RPBE on r²SCAN geometries run on single interstitial K atom in a-Ta50C25N25, relaxed from the largest voids, site-averaged (remark: not checked against measurements; a learned potential made the glass) finished: heat of solution relative to bulk K = 3.68 eV
PBEsol on r²SCAN geometries run on TiSi (titanium monosilicide) in No. 62, Ga_Si, element-rich limits at μ_i = μ_i(pure element) or where a vacancy formation energy reaches zero, other compounds neglected (remark: not checked against measurements) finished: solution energy of Ga under Ti-rich conditions, relative to bulk Ga = -1.04 eV, solution energy of Ga under Si-rich conditions, relative to bulk Ga = 0.66 eV
RPBE on r²SCAN geometries run on IrO2 in P42/mnm, interstitial Pt (remark: not checked against measurements) finished: heat of solution of Pt from bulk platinum = 6.21 eV
RPBE on r²SCAN geometries run on Nb4N3 in No. 139, Si_N, most stable of the symmetry-inequivalent sites (remark: not checked against measurements) finished: defect formation energy of dissolved Si, chemical potentials set by bulk Si and N2 = 4.58 eV
RPBE on r²SCAN geometries run on Ta5N6 in No. 193, Mn_N (remark: not checked against measurements; a structure wasn't relaxed in its final electronic state; the lone guest isn't fully relaxed) finished: defect formation energy of dissolved Mn, chemical potentials set by bulk Mn and N2 = 3.41 eV
PBEsol on r²SCAN geometries run on Nb (niobium) in No. 229, Mn_i (remark: not checked against measurements) finished: heat of solution of Mn from bulk manganese = 2.53 eV
PBEsol on r²SCAN geometries run on Ti2AlN in P63/mmc, interstitial Ga (remark: not checked against measurements) finished: heat of solution of Ga from bulk gallium = 1.64 eV
optB86b-vdW on r²SCAN geometries run on V2N in P-31m, Na on V's site (remark: not checked against measurements) finished: solution energy of Na relative to bulk Na and bulk V = 3.48 eV
RPBE on r²SCAN geometries run on RhSi (rhodium silicide) in No. 62, Be_Rh, element-rich limits at μ_i = μ_i(pure element) or where a vacancy formation energy reaches zero, other compounds neglected (remark: not checked against measurements) finished: solution energy of Be under Rh-rich conditions, relative to bulk Be = 2.10 eV, solution energy of Be under Si-rich conditions, relative to bulk Be = 0.52 eV
RPBE on rescaled r²SCAN geometries run on TaN (tantalum nitride) in No. 189, V_N–B complex, B–Ta coordination number 5, E_f(V_N) included, reference states: rhombohedral α-B and elemental N (remark: not checked against measurements) finished: heat of solution without zero-point correction = 1.66 eV
optB86b-vdW on r²SCAN geometries run on WSi2 (tungsten disilicide) in No. 139, Pd_i (remark: not checked against measurements; may not be converged with the cell's size) finished: heat of solution of Pd from bulk palladium = 4.04 eV
RPBE on r²SCAN geometries run on NiSi2 (nickel disilicide) in No. 225, Li_Ni, element-rich limits at μ_i = μ_i(pure element) or where a vacancy formation energy reaches zero, other compounds neglected (remark: not checked against measurements) finished: solution energy of Li under Ni-rich conditions, relative to bulk Li = 2.42 eV, solution energy of Li under Si-rich conditions, relative to bulk Li = 1.48 eV